First-principles data

Task: estimate the DFT-r2SCAN result for cubic perovskite rubidium calcium hydride.
Answer: Pugh's ductility index (B/G) 1.25, longitudinal speed of sound 4.79 km/s, transverse sound velocity 2.99 km/s, average elastic wave velocity vm 3.29 km/s, Debye temperature 371 K and amorphous limit of the lattice thermal conductivity 0.86 W/(m K)

Q: What does DFT-r2SCAN give for trigonal SrMgPt2Ga2 (P-3m1, trigonal) (remark: metallic, and in good metals electrons carry most of the heat)?
A: The Pugh's ductility index (B/G) is 2.36, the longitudinal speed of sound is 3.85 km/s, the transverse sound velocity is 2.01 km/s, the average elastic wave velocity vm is 2.24 km/s, the Debye temperature is 245 K and the amorphous limit of the lattice thermal conductivity is 0.59 W/(m K).

Q: What does DFT-r2SCAN give for orthorhombic La2Ni3Si6 (Cmmm, orthorhombic) (remark: metallic, and in good metals electrons carry most of the heat)?
A: The Pugh's ductility index (B/G) is 1.51, the longitudinal speed of sound is 6.45 km/s, the transverse sound velocity is 3.82 km/s, the average elastic wave velocity vm is 4.24 km/s, the Debye temperature is 495 K and the amorphous limit of the lattice thermal conductivity is 1.2 W/(m K).

Q: What does DFT-r2SCAN give for hexagonal Zr2Sn (P6_3/mmc, hexagonal) (remark: metallic, and in good metals electrons carry most of the heat)?
A: The Pugh's ductility index (B/G) is 1.90, the longitudinal speed of sound is 5.04 km/s, the transverse sound velocity is 2.80 km/s, the average elastic wave velocity vm is 3.12 km/s, the Debye temperature is 331 K and the amorphous limit of the lattice thermal conductivity is 0.75 W/(m K).